unsupported 6-cation-layer (100) slab cleaved from ferroelectric o-ZrO2 (Pca21), polarization along c, H2O adsorbed on both sides, 4 per side per 26 Å² surface cell; r2SCAN+rVV10 (remark: not checked against measurements; some molecules are loosely bound and turn easily; sensitive to the arrangement of H; the k-mesh can miss a band edge); electron affinity (from the bulk band edge, face with the higher vacuum level) 2.89 eV; electron affinity (from the bulk band edge, face with the lower vacuum level) 1.33 eV